Calculations on the (001) face of CoMnB3 (space group Cmcm) (terminated by CoMnB3 over CoMnB3) with r2SCAN yield a scalar surface stress ½ Tr f (positive if tensile) of 3.1 N/m.
With r2SCAN, we obtain for the (101) face of Pd2YbGe2 (space group I4/mmm) (terminated by a half layer of Yb over Pd) a scalar surface stress ½ Tr f (positive if tensile) of 0.6 N/m.
With r2SCAN+rVV10, we obtain for the (112) face of TeSe (space group I4/mmm) (terminated by TeSe over TeSe) a scalar surface stress ½ Tr f (positive if tensile) of -0.5 N/m.
With r2SCAN, we obtain for the (10-10) surface of Ba3In2Al3 (space group P63/mmc) (ending in half a plane of Ba over 2 Al) a scalar surface stress ½ Tr f (positive if tensile) of 0.1 N/m.
Calculations on the (11-20) surface of ZnIn4P4S (space group R3m) (ending in ZnIn4P4S over ZnIn4P4S) with r2SCAN+rVV10 yield a scalar surface stress ½ Tr f (positive if tensile) of 0.4 N/m.
Calculations on the (001) face of orthorhombic Ni3La4O10 (space group Cmce) (terminated by a half layer of O over O) with r2SCAN yield a scalar surface stress ½ Tr f (positive if tensile) of 1.5 N/m.
Calculations on the (110) face of Sn5S6 (space group C2/m) (terminated by S over Sn and S) with r2SCAN+rVV10 yield a scalar surface stress ½ Tr f (positive if tensile) of -0.3 N/m.
With r2SCAN, we obtain for the (011) face of Sc2SbSe (space group Pmmn) (terminated by Se over Sc) a scalar surface stress ½ Tr f (positive if tensile) of 0.9 N/m.
Calculations on the (001) surface of Ca5InAl2 (space group I4/mcm) (ending in half a plane of In over 2 Ca) with r2SCAN yield a scalar surface stress ½ Tr f (positive if tensile) of -0.2 N/m.
Calculations on the (10-2) surface of In6S7 (space group P21/m) (ending in In over 2 S) with r2SCAN yield a scalar surface stress ½ Tr f (positive if tensile) of 0.4 N/m.
Calculations on the (103) surface of Sr2PtGe (space group P21/m) (ending in Sr2PtGe over Sr2PtGe) with r2SCAN yield a scalar surface stress ½ Tr f (positive if tensile) of 1.0 N/m.
With r2SCAN, we obtain for the (111) surface of Pt3Al (space group Pm-3m) (ending in Pt3Al over Pt3Al) a scalar surface stress ½ Tr f (positive if tensile) of 2.6 N/m.